{"formula": "V_O with added N near the a-SiO2/a-InGaZnO4 interface", "case": "1.2 Å into the amorphous InGaZnO4 from interface 2", "xc": "r²SCAN", "remark": "one site in one model; one charge is only metastable; the glass itself may hold the carrier; includes a wider rearrangement of the stack; the same calculation in HSE06 missed its lab check", "thermodynamic transition level ε(+1/0) relative to the valence band maximum of amorphous InGaZnO4 [eV]": -0.11}
{"formula": "O vacancy plus added H and F near the interface between amorphous Al2O3 and the amorphous InGaZnO4 beneath it", "case": "2.4 Å into the amorphous InGaZnO4 from interface 1", "xc": "HSE06", "remark": "one site in one model; one charge is only metastable; the glass itself may hold the carrier; this method missed its lab check", "thermodynamic transition level ε(+2/0) relative to the valence band maximum of amorphous InGaZnO4 [eV]": 3.31}
{"formula": "O_i near the a-HfO2/a-InGaZnO4 interface", "case": "1.4 Å into the amorphous InGaZnO4 from interface 1, bonded to 1 O at charge +2, bonded to 1 Ga + 3 Zn at charge -2", "xc": "HISS", "remark": "one site in one model; a metastable level in HSE06; the glass itself may hold the carrier; includes a wider rearrangement of the stack; the defect moves or rebonds away from this site; the same calculation in HSE06 missed its lab check", "thermodynamic transition level ε(0/-1) relative to the valence band maximum of amorphous InGaZnO4 [eV]": 3.19}